Relaxed structures from a DFT study of F on O's site next to Sr on La's site in La2O3 (P-3m1); on the O site with 6 La at 2.73 Å

They can include metastable forms, forms that only their symmetry keeps from distorting, and reference structures, such as a clean host or a free molecule. Many lattices were held, and may come from another functional. Learned potentials proposed many of the starting structures, and made any amorphous part.

A supercell with the defect (1 F, 47 La, 71 O and 1 Sr atoms), relaxed in r2SCAN:
120
Lattice="0 13.6321 0 11.8057 -6.816 0 0 -6.816 -12.254" pbc="T T T"
O 9.834 -3.401 -12.251
O 5.91 3.39 -12.253
O 9.836 -10.216 -12.24
O 4.003 -6.899 -12.173
O 7.888 -6.819 -12.245
O 5.914 -3.399 -12.232
O 1.937 -3.3 -12.177
O 3.934 0.018 -12.245
O 7.869 -0.013 -12.244
O 1.969 3.396 -12.24
La 3.924 -4.543 -10.765
La 7.879 2.266 -10.751
La 5.899 -7.952 -10.745
La 9.82 -7.931 -10.737
La 7.86 -4.556 -10.74
La 0.009 -4.442 -10.728
La 9.783 -1.174 -10.718
La 1.971 -1.13 -10.736
La 5.894 -1.147 -10.741
La 3.946 2.247 -10.73
La 0.012 2.282 -10.742
La 2.057 5.646 -10.729
O 1.931 -5.693 -10.151
O 7.876 -9.098 -10.084
O 11.789 -9.048 -10.05
O 5.896 -5.675 -10.083
O 9.842 -5.664 -10.077
O 3.934 -2.27 -10.073
O 7.865 -2.285 -10.068
O 1.97 1.149 -10.057
O 5.912 1.124 -10.076
O 9.884 1.116 -10.137
O 0.012 4.587 -10.128
O 3.951 4.509 -10.05
O 5.904 -7.951 -8.293
O 9.819 -7.937 -8.29
O 7.861 -4.552 -8.288
O 0.002 -4.512 -8.314
O 3.915 -4.55 -8.331
O 1.965 -1.124 -8.268
O 5.908 -1.149 -8.298
O 9.83 -1.145 -8.314
O 0.006 2.292 -8.297
O 3.946 2.255 -8.267
O 7.893 2.256 -8.32
O 1.996 5.686 -8.323
La 9.85 1.131 -7.659
La 1.962 7.958 -7.66
La 11.793 -9.058 -7.61
La 5.883 -5.684 -7.645
La 9.84 -5.668 -7.632
La 3.931 -2.271 -7.634
La 7.868 -2.282 -7.62
La 1.972 1.148 -7.614
La 5.92 1.118 -7.631
La 3.945 4.532 -7.609
La 7.868 4.533 -7.643
La 0.02 4.558 -7.648
O 1.964 3.467 -6.166
O 0.004 6.828 -6.171
O 7.855 -6.819 -6.101
O 11.752 -6.826 -6.133
O 1.969 -3.438 -6.131
O 5.892 -3.422 -6.13
O 9.825 -3.395 -6.134
O 3.984 -0.032 -6.132
O 7.887 -0.005 -6.143
O 5.943 3.413 -6.131
O 9.83 3.397 -6.134
O 3.929 6.836 -6.14
La 9.836 -7.94 -4.616
La 3.92 -4.546 -4.62
La 7.841 -4.542 -4.638
La 11.801 -4.544 -4.596
La 1.967 -1.129 -4.591
La 5.891 -1.133 -4.622
La 9.829 -1.147 -4.621
La 3.955 2.27 -4.603
La 7.886 2.276 -4.618
La 1.977 5.676 -4.628
La 5.923 5.687 -4.614
La 0.001 9.07 -4.646
O 1.977 1.148 -4.071
O 9.806 -5.671 -3.962
O 3.93 -2.271 -3.956
O 7.864 -2.272 -3.964
O 5.925 1.132 -3.966
O 9.842 1.123 -3.962
O 0.003 4.548 -3.968
O 11.792 4.521 -3.976
O 3.946 4.555 -3.982
O 1.96 7.943 -3.96
O 5.889 7.953 -3.951
O 7.889 4.55 -3.935
O 7.85 -4.534 -2.179
O 11.743 -4.538 -2.161
O 1.935 -1.188 -2.161
O 5.899 -1.132 -2.175
O 9.833 -1.145 -2.172
O 4.007 2.31 -2.183
O 7.881 2.273 -2.164
O 1.976 5.673 -2.184
O 5.91 5.683 -2.165
O 0 9.072 -2.19
O 3.922 9.087 -2.171
O 9.876 5.707 -2.134
La 9.786 -5.632 -1.55
La 0.011 11.293 -1.557
La 3.92 -2.264 -1.513
La 7.857 -2.26 -1.513
La 5.907 1.141 -1.517
La 9.838 1.12 -1.512
Sr 2.005 1.16 -1.531
La 0.008 4.532 -1.519
La 3.941 4.54 -1.522
La 7.883 4.549 -1.504
La 1.969 7.934 -1.513
La 5.879 7.957 -1.507
O 0.005 6.844 -0.003
F 11.787 6.803 -0.001
